[rev-vdW-DF2] AlIn2SbAs2 (No. 44): theoretical energy band gap = 0.00 eV